Zr2Pd4ZnAl (P-3m1)
functional: DFT-r2SCAN
formation energy: -0.8 eV/atom

Rb2In2PoTe (P-1)
functional: BEEF-vdW
remark: doubtful: it includes the strain energy of another functional's geometry
formation energy: -0.6 eV/atom

Nb2Se3 (P3m1)
functional: DFT (LDA)
remark: doubtful: it includes the strain energy of another functional's geometry
formation energy: -0.9 eV/atom

Sn2GeSiO8 (C2)
functional: DFT-PBEsol
formation energy: -1.8 eV/atom